Calculated properties

tetragonal Li8N2Te (space group I4_1md), conduction-band electrons
functional: r²SCAN+SOC
highest power factor over relaxation time (300 K): 24 ×10¹⁰ W/(m K² s)
highest power factor over relaxation time (600 K): 51 ×10¹⁰ W/(m K² s)
highest power factor over relaxation time (900 K): 66 ×10¹⁰ W/(m K² s)